1. gaseous Cr(CO)4(NMe3), name: tetracarbonyl(trimethylamine)chromium: ωB97M-V//ωB97X-D3(BJ) Cr 3d weight in the excess-electron MO of the relaxed anion 40 %, C 2p weight in the excess-electron MO of the relaxed anion 33 %, O 2p weight in the excess-electron MO of the relaxed anion 14 %, C 2s weight in the excess-electron MO of the relaxed anion 4 %, fraction of the relaxed anion's excess-electron orbital outside the occupied free-atom shells 6 %, √⟨r²⟩ of the excess-electron orbital at the anion's equilibrium structure 1.9 Å
2. Pd3 cluster adsorbed on monolayer MoSe2, most stable isomer lying flat on the surface: r2SCAN+rVV10 r_min(Pd-Pd) within the cluster 2.85 Å, shortest bond length to surface Se 2.38 Å, Q_Bader of the cluster 0.09 e, net Hirshfeld spin moment of the cluster 0.0 Bohr magnetons, cluster adhesion energy referenced to the unrelaxed gas-phase cluster in its supported shape (positive means bound) 4.65 eV
3. Rh(cyclo[C(CH2)CHCHCHCH])(chd) adsorbed on Rh(100), chd: 1,3-cyclohexadiene: rev-vdW-DF2 (remark: this method missed its lab check; an adsorbate's ring lies on the surface, and has nearly left its metal; some starts fell apart, so it may be short-lived) reaction energy of formation from solid rhodium, gaseous CH4 and gaseous H2 8.72 eV
4. loss of one H atom from adsorbed (CH3)3CNH2 to the Ru(0001) surface, leaving CH3C(CH2)(CH3)NH2* and H*, at a NH precoverage of 7.9 per nm², 1.02 nm² surface supercell: optB88-vdW//rev-vdW-DF2 (remark: the same calculation in rev-vdW-DF2 missed its lab check on clean surfaces' barriers; any barrier to entering the layer is left out) apparent activation energy relative to the gas-phase reactant 0.09 eV
5. orthorhombic silicon carbodiimide nitride [Aea2, #41], Zn dopant on a Si site, μ_Zn − μ_Zn(elemental) = -0.88 eV, μ_Si − μ_Si(elemental) = -2.98 eV: r2SCAN with HSE06 band edges + a polaron self-interaction correction (remark: the host itself is unstable; the chemical potentials are unsure; not checked against measurements) E_f(q = -1, EF = E_VBM) 5.05 eV
6. bare TiN(100), band of the Mo-Cl stretch of Cl bonded to Mo and Ti (mixed with the motion of the slab's own bonds; 2 modes per cell) at the reacting site after the step MoO2Cl2 → MoO2Cl* + Cl*, 1.2 nm² supercell: rev-vdW-DF2 (remark: not checked against measurements; the product may have lower forms; less sure, as it couples to atoms that were held) infrared intensity per cell for polarization perpendicular to the surface 18 km/mol
7. amorphous InGaZnO4 (cooled at 3 K/ps), Zn atom (bonded to 4 O and 1 H; to 4 O without the defect; 1.91 Å from the defect) at an O vacancy holding one H (charge -1; as H on metal; the missing O was bonded to 1 In, 1 Ga and 2 Zn; nearest metals Zn at 1.3 Å, Ga at 1.9 Å, Zn at 1.9 Å, In at 2.6 Å and Ga at 3.2 Å): HSE06 on r2SCAN geometries (remark: such values missed their lab check; a learned potential made the glass; it may ionize in a larger cell; metals trap two of the electrons, and in HSE06 such forms are almost never as stable as charge +1) ⁶⁷Zn C_Q 20.4 MHz
8. amorphous Ga-Zn oxide (Ga:Zn = 5:1), O atom (bonded to 3 Ga at 1.86 to 1.89 Å), defect-free, quenched sample 3: r2SCAN with semicore states (remark: such values missed their lab check; a learned potential made the glass) C_Q(¹⁷O) 5.91 MHz
9. Ir(CH2CHCH2)3* → Ir(CH2CHCH2)2(CH2CHCH)* + H* on Ir(111) precovered with 5.0 O/nm², 1.61 nm² surface supercell: optB88-vdW//rev-vdW-DF2 (remark: the same calculation in rev-vdW-DF2 missed its lab check on clean surfaces' barriers; the barrier may be far too high, as the top wasn't joined to the reactant; the barrier may be too low, as DFT didn't follow the whole path; no saddle, as the path falls straight to the products) activation energy along the proposed path, from the adsorbed reactant 0.40 eV
10. amorphous In-Ga oxide (In:Ga = 2:1), O atom (bonded to 2 In and 2 Ga; 2.38 Å from the defect) at interstitial H (charge -1; as H on metal; nearest metals Ga at 1.7 Å, In at 2.2 Å, In at 2.8 Å, Ga at 2.9 Å and Ga at 3.1 Å): HSE06 on r2SCAN geometries (remark: such values missed their lab check; a learned potential made the glass; the structure isn't a minimum in HSE06; usually not the lowest form at this charge) C_Q(¹⁷O) -2.93 MHz
11. hexagonal pentatitanium trisilicide [P6_3/mcm, #193], V_Ti–H complex, lowest-energy Ti site, H with 5 Ti neighbours, energy includes V_Ti formation, referenced to gaseous H2 and elemental Ti: r2SCAN+rVV10 on rescaled r2SCAN geometries (remark: not checked against measurements; a site further from the vacancy may bind it more) E_sol (no ZPE) 2.76 eV, zero-point-corrected dissolution energy (zero-point term from r²SCAN) 2.77 eV
12. orthorhombic hafnium(IV) oxide [Pca2_1, #29], H-C pair (H_i–C_O), charge +1, at a 3-fold site of O, C1 symmetry, local vibrational mode: the 3rd highest of 4, a bend or wag of H across its bond to C: r2SCAN ¹²C→¹³C isotope shift of the harmonic frequency for the defect's C atom -11.9 1/cm
13. Cu_3 cluster on H-terminated 4H-SiC(0001) (one H per top-layer Si atom), putative global minimum, unreacted with the surface: PBEsol (remark: the same calculation in r2SCAN+rVV10 missed its lab check; rests on an intact structure that is metastable against reacting with the surface; a cluster reacted with the surface in this method) Eb/n relative to isolated adatoms (positive = attractive) 0.80 eV, E_detach (one atom to an isolated adatom) 1.25 eV
14. rutile (titanium(IV) oxide), Pd dopant on a Ti site, charge 0, atom: Ti with 6 O at 1.94 to 1.98 Å, 3.6 Å from the defect: r2SCAN ΔSCF (remark: such values missed their lab check, which had only other elements) Ti 2p core-level binding energy shift from the defect-free crystal -0.05 eV, initial-state term of ΔEB(Ti 2p) (defective minus perfect crystal) -0.06 eV, final-state term of the Ti 2p CLS (referenced to the defect-free bulk) 0.01 eV
15. cubic trinickel silicide [Pm-3m, #221], Sc dopant on a Ni site: optB86b-vdW on r2SCAN geometries (remark: not checked against measurements) solution energy of Sc relative to bulk Sc and bulk Ni 0.24 eV
16. near-surface diffusion of O deeper into Co/Si-terminated CoSi(100), adsorbed oxygen at 5.1 atoms per nm² (4 per cell), only the most loosely bound atom leaving the adlayer, from its most favorable surface site to its most favorable site at most 2.15 Å below the surface: r2SCAN+rVV10 + harmonic transition-state theory on rescaled rev-vdW-DF2 geometries and vibrations (remark: not checked against measurements; the slab may have a lower magnetic state; rough, as the saddle is mainly a motion of other atoms; the saddle leads to a state with another adatom moved) log10 of the rate coefficient in 1/s at 200 °C -7.4, log10 of the rate coefficient in 1/s at 300 °C -3.9, log10 of the rate coefficient in 1/s at 400 °C -1.4